At the RPBE + harmonic transition-state theory on rescaled rev-vdW-DF2 geometries and vibrations level, near-surface diffusion of atomic F into the Ti(0001) slab (1.9 F/nm², most stable surface site → most stable subsurface site within the top 2.15 Å) (remark: not checked against measurements; magnetic, but relaxed without spin) shows a common logarithm of the first-order rate constant (s⁻¹) at 200 °C of -18.1, a common logarithm of the first-order rate constant (s⁻¹) at 300 °C of -12.7 and a common logarithm of the first-order rate constant (s⁻¹) at 400 °C of -8.9.
At the rev-vdW-DF2 + harmonic transition-state theory level, near-surface diffusion of atomic P into the Nb(110) slab (phosphorus at 1.6 atoms/nm², surface-to-subsurface, from the lowest-energy surface site to the lowest-energy site 2.15–4.3 Å deep) (remark: not checked against measurements) shows a common logarithm of the first-order rate constant (s⁻¹) at 200 °C of -25.7, a common logarithm of the first-order rate constant (s⁻¹) at 300 °C of -19.1 and a common logarithm of the first-order rate constant (s⁻¹) at 400 °C of -14.4.
At the RPBE + harmonic transition-state theory on rescaled rev-vdW-DF2 geometries and vibrations level, migration of the S atom deeper into PtSi at its Si-terminated (011) surface (b < a < c, 1.3 S/nm², surface to ≤ 2.37 Å subsurface, most stable sites) (remark: not checked against measurements; the saddle leads to a state with a displaced host atom) shows a common logarithm of the first-order rate constant (s⁻¹) at 200 °C of -31.1, a common logarithm of the first-order rate constant (s⁻¹) at 300 °C of -23.6 and a common logarithm of the first-order rate constant (s⁻¹) at 400 °C of -18.3.
According to RPBE + harmonic transition-state theory on rescaled rev-vdW-DF2 geometries and vibrations, the inward Cl diffusion step at the Al3Sc(111) surface terminated by Al and Sc (chlorine at 1.1 atoms/nm², surface-to-subsurface, from the lowest-energy surface site to the lowest-energy site 2.15–4.3 Å deep) (remark: not checked against measurements; the saddle leads to a state with a displaced host atom) has a common logarithm of the first-order rate constant (s⁻¹) at 200 °C of -43.8, a common logarithm of the first-order rate constant (s⁻¹) at 300 °C of -34.1 and a common logarithm of the first-order rate constant (s⁻¹) at 400 °C of -27.3.
At the transition-state theory on PBE0-D3(BJ) with Lindemann falloff level, the gas-phase reaction Zn(C2H5)2 → ZnH(C2H5) + C2H4 (remark: the same calculation in ωB97M-V missed its lab check on main-group rates) shows a log10 of the rate constant in s⁻¹ at 300 °C in 100 Pa of N2 of -4.4.
According to rev-vdW-DF2 + harmonic transition-state theory, migration of the N atom deeper into NbSi2 at its Si-terminated (10-12) surface (weakest-bound of 10 N adatoms per supercell (9.8 atoms/nm²), from its preferred subsurface site in the top 2.15 Å to its preferred site 2.15 to 4.3 Å below the surface, others still adsorbed) (remark: not checked against measurements; the layer reconstructs the surface, and other reconstructions may be lower) has a common logarithm of the first-order rate constant (s⁻¹) at 200 °C of -7.1, a common logarithm of the first-order rate constant (s⁻¹) at 300 °C of -3.5 and a common logarithm of the first-order rate constant (s⁻¹) at 400 °C of -1.0.
According to transition-state theory on r²SCAN+rVV10, the reaction Si-Si + HBr → Si-Br + H-Si of one molecule with one Si-Si bond in amorphous SiOₓ with x = 1.75 (modelled as Si40O70) (at one 2.32 Å bond picked as typical, with the attacked Si bonded to 3 O and 1 Si, and the leaving Si to 2 O and 2 Si at angles of 106°, 106° and 117° to the bond) (remark: not checked against measurements; the glass is a bond-switching model; other bonds change too; may be several orders of magnitude too high; no tunnelling or back reaction) has a log10 of the reaction rate constant k in s⁻¹ at 25 °C, starting from the molecular precursor state beside the bond of -4.6 and a common logarithm of the rate per bond in s⁻¹ at sorption equilibrium with 1 bar of gas at 25 °C of -42.8.
At the transition-state theory on r²SCAN+rVV10 level, the reaction S-S + H2 → S-H + H-S of one molecule with one S-S bond in vitreous GeS2 (at one 2.05 Å bond picked for a low transition state and as typical, with the attacked S bonded to 1 S and 1 Ge, and the leaving S to 1 S and 1 Ge at an angle of 100° to the bond) (remark: not checked against measurements; a learned potential made the glass; other bonds change too; may be several orders of magnitude too high; no tunnelling or back reaction) shows a log10 of the reaction rate constant k in s⁻¹ at 25 °C, starting from the molecular precursor state beside the bond of -21.1.
At the transition-state theory on r²SCAN+rVV10 level, the reaction Si-C + CH3OH → Si-OCH3 + H-C of one molecule with one Si-C bond in CH2-bridged OSG (SiCOH) with CH2 at 25% of the bridging sites (modeled as Si32C16O48H32) (a single 1.86 Å bond, picked for its low TS energy, between the attacked Si (bound to 3 O, 1 C) and the leaving C (bound to 2 H, 2 Si, angles to the bond 108°, 111°, 114°)) (remark: not checked against measurements; the glass is a bond-switching model; may be several orders of magnitude too high; no tunnelling or back reaction) shows a log10 of the reaction rate constant k in s⁻¹ at 25 °C, starting from the molecular precursor state beside the bond of -17.6 and a common logarithm of the rate per bond in s⁻¹ at sorption equilibrium with 1 bar of gas at 25 °C of -19.0.
According to BEEF-vdW + harmonic transition-state theory on rescaled rev-vdW-DF2 geometries and vibrations, B migration toward the interior of iridium at its stepped (211) surface (1.4 B atoms/nm², from the lowest-energy site within 2.15 Å below the surface to the lowest-energy site at a depth of 2.15–4.3 Å) (remark: not checked against measurements) has a common logarithm of the first-order rate constant (s⁻¹) at 200 °C of -12.1, a common logarithm of the first-order rate constant (s⁻¹) at 300 °C of -7.7 and a common logarithm of the first-order rate constant (s⁻¹) at 400 °C of -4.6.
According to BEEF-vdW + harmonic transition-state theory on rescaled rev-vdW-DF2 geometries and vibrations, outward diffusion of C at the Ni-terminated δ-Ni2Si(100) surface (axes b < a < c, 1.9 C atoms/nm², from its most stable site 2.15 to 4.3 Å deep to that up to 2.15 Å deep) (remark: not checked against measurements; the saddle leads to a state with a displaced host atom) has a common logarithm of the first-order rate constant (s⁻¹) at 200 °C of 6.3, a common logarithm of the first-order rate constant (s⁻¹) at 300 °C of 7.5 and a common logarithm of the first-order rate constant (s⁻¹) at 400 °C of 8.4.
At the rev-vdW-DF2 + harmonic transition-state theory level, out-diffusion of N toward the Al-terminated γ-TiAl(110) surface (indices of the four-atom cell, the most weakly bound atom of an adsorbed layer of 4.4 N atoms/nm² (3 per cell), with the others left on the surface, from its most stable site up to 2.15 Å deep to that on the surface) (remark: not checked against measurements; the shallow and deep sites lie at nearly one depth) shows a common logarithm of the first-order rate constant (s⁻¹) at 200 °C of -5.7, a common logarithm of the first-order rate constant (s⁻¹) at 300 °C of -2.4 and a common logarithm of the first-order rate constant (s⁻¹) at 400 °C of -0.1.
According to rev-vdW-DF2 + harmonic transition-state theory, outward diffusion of S at the ferromagnetic Ni(100) surface (1.8 S atoms/nm², from its most stable site 2.15 to 4.3 Å deep to that on the surface) (remark: not checked against measurements; a host atom moved far off its site; rough, as the saddle is mainly a motion of other atoms; the saddle leads to a state with a displaced host atom; almost no barrier, so only a formal rate) has a common logarithm of the first-order rate constant (s⁻¹) at 200 °C of 12.8, a common logarithm of the first-order rate constant (s⁻¹) at 300 °C of 12.8 and a common logarithm of the first-order rate constant (s⁻¹) at 400 °C of 12.9.
At the BEEF-vdW + harmonic transition-state theory on rescaled rev-vdW-DF2 geometries and vibrations level, subsurface N migration toward the (111) surface of Mo (5.8 at./nm² of adsorbed N (3 per simulation cell), weakest-bound atom migrating from the deeper (2.15–4.3 Å) to the shallower (≤ 2.15 Å) subsurface region, most stable site in each, others as surface spectators) (remark: not checked against measurements) shows a common logarithm of the first-order rate constant (s⁻¹) at 200 °C of 0.1, a common logarithm of the first-order rate constant (s⁻¹) at 300 °C of 2.3 and a common logarithm of the first-order rate constant (s⁻¹) at 400 °C of 3.9.
At the transition-state theory on r²SCAN+rVV10 level, the reaction Ge-O + CH3OH → Ge-OCH3 + H-O of one molecule with one Ge-O bond in amorphous GeO2 (at one 1.77 Å bond picked for a low transition state, with the attacked Ge bonded to 4 O, and the leaving O to 2 Ge at an angle of 124° to the bond) (remark: not checked against measurements; a learned potential made the glass; other bonds change too; may be several orders of magnitude too high; includes the molecule's move from another atom, where it may react more easily; no tunnelling or back reaction) shows a log10 of the reaction rate constant k in s⁻¹ at 25 °C, starting from the molecular precursor state beside the bond of 1.2.
According to transition-state theory on r²SCAN+rVV10, the reaction Si-O + HCl → Si-Cl + H-O of one molecule with one Si-O bond in non-crystalline SiOₓ of composition x = 1.5 (Si44O66 cell) (attack on Si bonded to 2 O and 2 Si, at one 1.66 Å bond chosen for a low-energy TS, the leaving O linking 2 Si at 145°) (remark: not checked against measurements; the glass is a bond-switching model; may be several orders of magnitude too high; rough, as the saddle's unstable mode wasn't resolved; no tunnelling or back reaction) has a log10 of the reaction rate constant k in s⁻¹ at 25 °C, starting from the molecular precursor state beside the bond of 0.2 and a common logarithm of the rate per bond in s⁻¹ at sorption equilibrium with 1 bar of gas at 25 °C of -0.4.
According to rev-vdW-DF2 + harmonic transition-state theory, F diffusion in Rh toward the stepped (211) surface (θ_F = 1.4 nm⁻², IS: lowest subsurface minimum at depth ≤ 2.15 Å, FS: lowest on-surface minimum) (remark: not checked against measurements; a host atom moved far off its site; the saddle leads to a state with a displaced host atom; almost no barrier, so only a formal rate) has a common logarithm of the first-order rate constant (s⁻¹) at 200 °C of 12.6, a common logarithm of the first-order rate constant (s⁻¹) at 300 °C of 12.6 and a common logarithm of the first-order rate constant (s⁻¹) at 400 °C of 12.7.
At the r²SCAN+rVV10 + harmonic transition-state theory on rescaled rev-vdW-DF2 geometries and vibrations level, outward P diffusion at Ti5Si3(0001) (Si/Ti termination) (θ_P = 2.1 nm⁻², IS: lowest subsurface minimum at depth ≤ 2.15 Å, FS: lowest on-surface minimum) (remark: not checked against measurements; the slab may have a lower magnetic state) shows a common logarithm of the first-order rate constant (s⁻¹) at 200 °C of -18.0, a common logarithm of the first-order rate constant (s⁻¹) at 300 °C of -12.6 and a common logarithm of the first-order rate constant (s⁻¹) at 400 °C of -8.8.
According to transition-state theory on r²SCAN+rVV10, the reaction Al-O + NH3 → Al-NH2 + H-O of one molecule with one Al-O bond in vitreous Al3O3N (one representative bond, length 1.77 Å, reacting Al center with 3 O and 1 N neighbors, departing O with 3 Al at 112° and 114° relative to the bond) (remark: not checked against measurements; a learned potential made the glass; other bonds change too; the search is unsure in glasses with a metal; includes the molecule's move from another atom, where it may react more easily; the attacked bond doesn't fully break; a higher saddle may lie on the way; no tunnelling or back reaction) has a log10 of the reaction rate constant k in s⁻¹ at 400 °C, starting from the molecular precursor state beside the bond of -5.0 and a log10 of the reaction rate constant k in s⁻¹ at 900 °C, starting from the molecular precursor state beside the bond of 2.9.
According to transition-state theory on r²SCAN+rVV10, the reaction La-O + H2S → La-SH + H-O of one molecule with one La-O bond in vitreous La2Si2O7 (one 2.64 Å bond screened for low saddle-point and product energies, nearest neighbours 9 O for the attacked La and 3 La for the leaving O, whose remaining bonds lie 95° and 138° from this one) (remark: not checked against measurements; a learned potential made the glass; other bonds change too; may be several orders of magnitude too high; the search is unsure in glasses with a metal; the attacked bond doesn't fully break; no tunnelling or back reaction) has a log10 of the reaction rate constant k in s⁻¹ at 25 °C, starting from the molecular precursor state beside the bond of 9.9 and a common logarithm of the rate per bond in s⁻¹ at sorption equilibrium with 1 bar of gas at 25 °C of 9.9.
According to rev-vdW-DF2 + harmonic transition-state theory, subsurface H migration toward the (10-10) surface of Ru (the least strongly bound of 10.1 H/nm² adsorbed atoms (7 per cell), the others staying on the surface, from its preferred site 2.15 to 4.3 Å below the surface up to its preferred site in the top 2.15 Å, without quantum tunnelling) (remark: not checked against measurements; the saddle leads to a state with another adatom moved) has a common logarithm of the first-order rate constant (s⁻¹) at 200 °C of 4.5, a common logarithm of the first-order rate constant (s⁻¹) at 300 °C of 6.0 and a common logarithm of the first-order rate constant (s⁻¹) at 400 °C of 7.1.
According to rev-vdW-DF2 + harmonic transition-state theory, migration of the N atom deeper into RuAl at its Al-terminated (100) surface (weakest-bound atom of a 5.6 atoms/nm² N adlayer (4 per supercell), from its preferred adsorption site to its preferred subsurface site in the top 2.15 Å, others still adsorbed) (remark: not checked against measurements; the saddle leads to a state with another adatom moved) has a common logarithm of the first-order rate constant (s⁻¹) at 200 °C of -4.5, a common logarithm of the first-order rate constant (s⁻¹) at 300 °C of -1.5 and a common logarithm of the first-order rate constant (s⁻¹) at 400 °C of 0.7.
At the BEEF-vdW + harmonic transition-state theory on rescaled rev-vdW-DF2 geometries and vibrations level, P out-diffusion at Si-terminated IrSi(011) (b < a < c setting, 1.3 P/nm², from the most stable site 2.15–4.3 Å deep to the most stable site within 2.15 Å of the surface) (remark: not checked against measurements; a whole plane shifted sideways, so it may depend on the slab's size; the saddle leads to a state with a displaced host atom) shows a common logarithm of the first-order rate constant (s⁻¹) at 200 °C of 4.1, a common logarithm of the first-order rate constant (s⁻¹) at 300 °C of 5.6 and a common logarithm of the first-order rate constant (s⁻¹) at 400 °C of 6.7.
At the rev-vdW-DF2 + harmonic transition-state theory level, outward B diffusion at the C49-TiSi2(021) surface with Si termination (axes a < c < b, 1.2 B atoms/nm², from its most stable site 2.37 to 4.73 Å deep to that up to 2.37 Å deep) (remark: not checked against measurements; the real surface would probably be partly covered by its own adatoms; a host atom moved far off its site; the saddle leads to a state with a displaced host atom) shows a common logarithm of the first-order rate constant (s⁻¹) at 200 °C of 0.1, a common logarithm of the first-order rate constant (s⁻¹) at 300 °C of 2.3 and a common logarithm of the first-order rate constant (s⁻¹) at 400 °C of 3.9.